Computed values

With vdW-DF2, we obtain for NiPt7Al4 (space group Pm) (remark: doubtful: it includes the strain energy of another functional's geometry) a formation energy from the elements of -0.73 eV per atom.

Calculations on Hf<sub>2</sub>SnS<sub>4</sub>Se<sub>2</sub> (space group Cm) with r²SCAN+D3(BJ) yield a formation energy from the elements of -1.33 eV per atom.